Simulation summary

r2SCAN+SOC run on tetragonal La1 Sb2 Ti1 (100) (P4/nmm), 12.7 Å film finished: density of states within about 0.2 eV of the Fermi energy = 0.919 states/eV per atom
r2SCAN+rVV10 run on tetragonal Ni1 Pt2 Y3 (110) (P4/mmm), 12.1 Å film finished: density of states within about 0.2 eV of the Fermi energy = 0.617 states/eV per atom